Computed values

* amorphous Si3N4 with 4.3 NH2 and 4.3 NH per nm², reaction Mo(CO)6 → Mo(CO)5* + CO at a full inhibitor layer of butylamine (bound by BuNH2 → C4H11N*; 1.7 per nm²), less one molecule per cell,, 1.16 nm² cell, gas at 10 Pa: transition-state theory on ωB97M-V//r²SCAN+rVV10 (remark: not checked against measurements; its edge-sharing tetrahedra may be unusually reactive; one patch of a glass that a learned potential made; the slab has a lower form; with estimated vibrations) log₁₀ of the net reaction rate per surface site (s⁻¹) at 150 °C, side reactions ignored -7.1, log₁₀ of the net reaction rate per surface site (s⁻¹) at 250 °C, side reactions ignored -5.8, log₁₀ of the net reaction rate per surface site (s⁻¹) at 350 °C, side reactions ignored -4.9